Simulation summary

| Formula | Space group | System | Functional | Remark | Result |
|---|---|---|---|---|---|
| beta-Ga2O3 | C2/m | S on O's site next to a vacancy of Ga, on the Ga site with 4 O neighbours at a mean 1.84 Å and the O site with 4 Ga neighbours at a mean 2.01 Å, net spin 1 μB at charge +2 and 0 μB at charge +1, in a metastable form at charge +2 and +1 | r2SCAN | it has rearranged away from the named sites; one charge is never the lowest (negative U); the same atoms are lower as another defect; such values missed their lab check | energy released on relaxing charge state +2 from the equilibrium geometry of charge state +1 to its own 0.98 eV; Huang–Rhys factor S for relaxation in charge state +2 from the geometry of charge state +1 26; effective phonon energy at charge +2, +2/+1 configuration coordinate 31 meV; energy released on relaxing charge state +1 from the equilibrium geometry of charge state +2 to its own 1.22 eV; Huang–Rhys factor S for relaxation in charge state +1 from the geometry of charge state +2 30; effective phonon energy at charge +1, +2/+1 configuration coordinate 35 meV |
| 4H-SiC | P63mc | Mg on Si's site next to Si on C's site, on the quasi-cubic site of C and the quasi-cubic site of Si, net spin 0 μB at charge 0 and 1 μB at charge -1 | r2SCAN | such values missed their lab check | energy released on relaxing charge state 0 from the equilibrium geometry of charge state -1 to its own 0.30 eV; Huang–Rhys factor S for relaxation in charge state 0 from the geometry of charge state -1 6.1; effective phonon energy at charge 0, 0/-1 configuration coordinate 40 meV; energy released on relaxing charge state -1 from the equilibrium geometry of charge state 0 to its own 0.33 eV; Huang–Rhys factor S for relaxation in charge state -1 from the geometry of charge state 0 6.5; effective phonon energy at charge -1, 0/-1 configuration coordinate 42 meV |
| monoclinic HfO2 | P21/c | N on O's site next to N on O's site, on the O site with 3 Hf neighbours at a mean 2.08 Å and the O site with 3 Hf neighbours at a mean 2.08 Å, net spin 1 μB at charge +3 and 2 μB at charge +2, in a metastable form at charge +2 | r2SCAN | it has rearranged away from the named sites; such values missed their lab check | energy released on relaxing charge state +3 from the equilibrium geometry of charge state +2 to its own 1.32 eV; Huang–Rhys factor S for relaxation in charge state +3 from the geometry of charge state +2 36; effective phonon energy at charge +3, +3/+2 configuration coordinate 32 meV; energy released on relaxing charge state +2 from the equilibrium geometry of charge state +3 to its own 1.32 eV; Huang–Rhys factor S for relaxation in charge state +2 from the geometry of charge state +3 31; effective phonon energy at charge +2, +3/+2 configuration coordinate 37 meV |
| hexagonal La₂O₃ | P3̄m1, no. 164 | Bi replacing La, net spin 0 μB at charge 0 and 1 μB at charge -1, in a metastable form at charge 0 | DD-r²SCAN | one charge is never the lowest (negative U); from an extrapolated curve; such values missed their lab check | energy released on relaxing charge state -1 from the equilibrium geometry of charge state 0 to its own 1.65 eV; Huang–Rhys factor S for relaxation in charge state -1 from the geometry of charge state 0 66 |
| diamond cubic Si | - | complex formed by C at a substitutional site and a Cl interstitial defect, net spin 0 μB at charge +1 and 1 μB at charge 0 | HISS | such values missed their lab check | energy released on relaxing charge state +1 from the equilibrium geometry of charge state 0 to its own 0.27 eV; Huang–Rhys factor S for relaxation in charge state +1 from the geometry of charge state 0 9.6; effective phonon energy at charge +1, +1/0 configuration coordinate 28 meV; effective phonon energy at charge 0, +1/0 configuration coordinate 23 meV; emission FWHM at 0 K for hole capture in charge state 0 0.20 eV |
| zinc-blende GaAs | - | complex formed by Se replacing As and the As vacancy, net spin 1 μB at charge -1 and 0 μB at charge -2, in a metastable form at charge -1 | HISS | one charge is never the lowest (negative U); the same atoms are lower as another defect; it has rearranged away from the named sites; such values missed their lab check | energy released on relaxing charge state -1 from the equilibrium geometry of charge state -2 to its own 0.15 eV; Huang–Rhys factor S for relaxation in charge state -1 from the geometry of charge state -2 8.8; effective phonon energy at charge -1, -1/-2 configuration coordinate 17 meV; energy released on relaxing charge state -2 from the equilibrium geometry of charge state -1 to its own 0.27 eV; Huang–Rhys factor S for relaxation in charge state -2 from the geometry of charge state -1 12; effective phonon energy at charge -2, -1/-2 configuration coordinate 22 meV |
| zinc-blende AlAs | F4̄3m, no. 216 | Al-on-As antisite, net spin 1 μB at charge -1 and 0 μB at charge -2 | DD-r²SCAN | such values missed their lab check | energy released on relaxing charge state -1 from the equilibrium geometry of charge state -2 to its own 0.27 eV; Huang–Rhys factor S for relaxation in charge state -1 from the geometry of charge state -2 13; effective phonon energy at charge -1, -1/-2 configuration coordinate 19 meV; energy released on relaxing charge state -2 from the equilibrium geometry of charge state -1 to its own 0.28 eV; Huang–Rhys factor S for relaxation in charge state -2 from the geometry of charge state -1 14; effective phonon energy at charge -2, -1/-2 configuration coordinate 18 meV |
| HfSiO₄ | I4₁/amd, no. 141 | N replacing O, net spin 1 μB at charge +4 and 2 μB at charge +3 | DD-r²SCAN | it has rearranged away from the named sites; the same atoms are lower as another defect; one charge is never the lowest (negative U); the spin is unsure; from an extrapolated curve; such values missed their lab check | energy released on relaxing charge state +4 from the equilibrium geometry of charge state +3 to its own 4.40 eV |
| InGaZnO₄ | P2/m, no. 10 | complex formed by a Ga-on-Zn antisite and an O self-interstitial, with its cations ordered, net spin 1 μB at charge 0 and 0 μB at charge -1 | HISS | one charge is never the lowest (negative U); such values missed their lab check | energy released on relaxing charge state 0 from the equilibrium geometry of charge state -1 to its own 1.46 eV; Huang–Rhys factor S for relaxation in charge state 0 from the geometry of charge state -1 47; effective phonon energy at charge 0, 0/-1 configuration coordinate 28 meV; energy released on relaxing charge state -1 from the equilibrium geometry of charge state 0 to its own 2.01 eV; Huang–Rhys factor S for relaxation in charge state -1 from the geometry of charge state 0 62; effective phonon energy at charge -1, 0/-1 configuration coordinate 30 meV |
| wurtzite GaN | - | complex formed by Be replacing Ga and Ca replacing Ga, net spin 1 μB at charge -1 and 0 μB at charge -2 | HISS | the pair isn't bound at some charges; such values missed their lab check | energy released on relaxing charge state -1 from the equilibrium geometry of charge state -2 to its own 0.76 eV; Huang–Rhys factor S for relaxation in charge state -1 from the geometry of charge state -2 17; effective phonon energy at charge -1, -1/-2 configuration coordinate 40 meV; energy released on relaxing charge state -2 from the equilibrium geometry of charge state -1 to its own 0.78 eV; Huang–Rhys factor S for relaxation in charge state -2 from the geometry of charge state -1 16; effective phonon energy at charge -2, -1/-2 configuration coordinate 43 meV |
| ordered Hf₀.₅Zr₀.₅O₂ | Pc, no. 7 | complex formed by W replacing Hf and a H interstitial defect, net spin 2 μB at charge -1 and 1 μB at charge -2, in a metastable form at charge -2 | r2SCAN | from an extrapolated curve; such values missed their lab check | energy released on relaxing charge state -2 from the equilibrium geometry of charge state -1 to its own 1.02 eV; Huang–Rhys factor S for relaxation in charge state -2 from the geometry of charge state -1 42 |
| β-Si₃N₄ | P6₃/m, no. 176 | complex formed by C replacing Si and C replacing Si, net spin 0 μB at charge 0 and 1 μB at charge -1, in a metastable form at charge -1 | HISS | one charge is never the lowest (negative U); the pair isn't bound at some charges; such values missed their lab check | energy released on relaxing charge state 0 from the equilibrium geometry of charge state -1 to its own 1.17 eV; Huang–Rhys factor S for relaxation in charge state 0 from the geometry of charge state -1 12; effective phonon energy at charge 0, 0/-1 configuration coordinate 96 meV; energy released on relaxing charge state -1 from the equilibrium geometry of charge state 0 to its own 0.87 eV; Huang–Rhys factor S for relaxation in charge state -1 from the geometry of charge state 0 9.6; effective phonon energy at charge -1, 0/-1 configuration coordinate 84 meV |